Computed values

## Mg at a (11-24)[1-100] STGB in hcp Ru, substituted for Ru, areal solute concentration 3.1 atoms/nm²
r2SCAN results
nearest-neighbour Mg–Ru spacing (minimum): 2.80 Å
q_Bader(Mg solute): 1.59 e
grain boundary expansion relative to the clean boundary, measured along the boundary normal: 0.10 Å